{"formula": "F-covered Ag(100) at a coverage of 0.8 F atoms/nm², starting from the clean surface", "case": "reaction F(g) → F(surface), 1.33 nm² cell", "xc": "rev-vdW-DF2//r2SCAN+rVV10", "remark": "r2SCAN+rVV10 missed its lab check", "avg. reaction energy, zero to current coverage [eV]": -3.84}
{"formula": "GaN(10-10) slab, initially bare, with Cl surface coverage of 6.1 atoms per square nanometre", "case": "reaction 1/2 Cl2(g) → Cl(surface), 0.99 nm² cell", "xc": "(RPA+rSE)@PBEsol//r2SCAN+rVV10", "remark": "not checked against measurements; a rebuilt layer, which a real surface needn't reach", "avg. reaction energy, zero to current coverage [eV]": -1.48}